First-principles data

| Formula | Space group | Case | Functional | Remark | Result |
|---|---|---|---|---|---|
| CoSbS (cobalt antimony sulfide) | #198 | neutral S antisite on the Co site (S_Co), 24-atom cell | GGA-PBE | - | mean outward relaxation of the nearest neighbours around the defect 0.231 Å; largest displacement magnitude among host-lattice atoms 0.278 Å |
| Mo4S7Se | Pm | neutral Mo vacancy (site 2 of 4), 24-atom cell | PBE+D3(BJ) | - | mean outward relaxation of the nearest neighbours around the defect -0.026 Å; largest displacement magnitude among host-lattice atoms 0.496 Å |
| Sb₂Se₂Te | #160 | two-dimensional (2D) nanosheet, 2 layers | DFT-LDA | doubtful | E_vac − E_CBM 4.58 eV |
| GaAlAs2 | P3m1 | Hg substituting for Ga (site 3 of 3), 1 in 9 | GGA-PBE | doubtful: it includes the strain energy of another functional's geometry | energy of substitution 1.57 eV |
| palladium nickel silicide (PdNiSi₂) | #31 | - | GGA-PBE | doubtful: it includes the strain energy of another functional's geometry | formation enthalpy -0.43 eV/atom |
| V2HfMoO8 | Cmmm | Ni substituting for V, 1 in 4 | r2SCAN meta-GGA | doubtful: it includes the strain energy of another functional's geometry | energy of substitution 3.66 eV |
| Al₃PAs₂ | #156 | - | PET-OMat-S (machine-learned potential) | without LO-TO splitting | highest optical phonon frequency at Γ 419 1/cm |
| HAlO₂ | #205 | N substitutional on O (N_O), 1 in 16 | SevenNet-0 (machine-learned potential) | - | energy of substitution 4.89 eV |